Simulation summary

We ran r²SCAN on Ca2Pt3Si [P63/mmc] and found that its Ca-3d N(E$_F$) per eV per Ca atom is 0.30, its Pt-5d N(E$_F$) per eV per Pt atom is 0.30 and its Si-3p N(E$_F$) per eV per Si atom is 0.74.

When ThCr$_2$B$_6$ [Immm, no. 71] is calculated with r²SCAN, the Th-6d N(E$_F$) per eV per Th atom is 0.12, the Th-5f N(E$_F$) per eV per Th atom is 0.27, the Cr-3d N(E$_F$) per eV per Cr atom is 0.82 and the B-2p N(E$_F$) per eV per B atom is 0.078.

We ran r²SCAN on La$_2$Mg$_3$Rh$_2$ [C2/m, no. 12] and found that its La-5d N(E$_F$) per eV per La atom is 0.78, its La-4f N(E$_F$) per eV per La atom is 0.066 and its Rh-4d N(E$_F$) per eV per Rh atom is 0.27.

When Sr$_2$Zn$_3$Ge [Pmm2, no. 25] is calculated with r²SCAN, the Sr-4d N(E$_F$) per eV per Sr atom is 0.62, the Zn-3d N(E$_F$) per eV per Zn atom is 0.007, the Ge-4s N(E$_F$) per eV per Ge atom is 0.023 and the Ge-4p N(E$_F$) per eV per Ge atom is 0.37.

We ran r²SCAN on Y2Au3In [Fmmm] and found that its Y-4d N(E$_F$) per eV per Y atom is 0.70, its Au-5d N(E$_F$) per eV per Au atom is 0.066, its In-5s N(E$_F$) per eV per In atom is 0.040 and its In-5p N(E$_F$) per eV per In atom is 0.61.

We ran r²SCAN on TaCoB$_4$ [P6/mmm, no. 191] and found that its Ta-5d N(E$_F$) per eV per Ta atom is 0.24, its Co-3d N(E$_F$) per eV per Co atom is 0.48 and its B-2p N(E$_F$) per eV per B atom is 0.060.

When BaRh$_4$Ge$_6$ [I$\bar{4}$2m, no. 121] is calculated with r²SCAN, the Ba-5d N(E$_F$) per eV per Ba atom is 0.17, the Rh-4d N(E$_F$) per eV per Rh atom is 0.31, the Ge-4s N(E$_F$) per eV per Ge atom is 0.017 and the Ge-4p N(E$_F$) per eV per Ge atom is 0.21.

We ran r²SCAN on YMnFeP$_2$ [I$\bar{4}$m2, no. 119] and found that its Y-4d N(E$_F$) per eV per Y atom is 0.28, its Mn-3d N(E$_F$) per eV per Mn atom is 0.46, its Fe-3d N(E$_F$) per eV per Fe atom is 0.46 and its P-3p N(E$_F$) per eV per P atom is 0.091.

When quadruple perovskite SrCu$_3$Fe$_4$O$_{12}$ [Im$\bar{3}$, no. 204] is calculated with r2SCAN+U, the Sr-4d N(E$_F$) per eV per Sr atom is 0.013, the Cu-3d N(E$_F$) per eV per Cu atom is 0.14, the Fe-3d N(E$_F$) per eV per Fe atom is 0.20 and the O-2p N(E$_F$) per eV per O atom is 0.23.

When Ti7Nb3Ga3Sb3 [P-62m] is calculated with r²SCAN, the Ti-3d N(E$_F$) per eV per Ti atom is 0.86, the Nb-4d N(E$_F$) per eV per Nb atom is 0.92, the Ga-4s N(E$_F$) per eV per Ga atom is 0.007, the Ga-4p N(E$_F$) per eV per Ga atom is 0.12, the Sb-5s N(E$_F$) per eV per Sb atom is 0.013 and the Sb-5p N(E$_F$) per eV per Sb atom is 0.052.

When Mg$_3$Hf$_2$ [R$\bar{3}$m, no. 166] is calculated with r²SCAN, the Hf-5d N(E$_F$) per eV per Hf atom is 0.57.

We ran r²SCAN on Y$_5$Mg$_4$Al [P4/mmm, no. 123] and found that its Y-4d N(E$_F$) per eV per Y atom is 1.00 and its Al-3p N(E$_F$) per eV per Al atom is 0.28.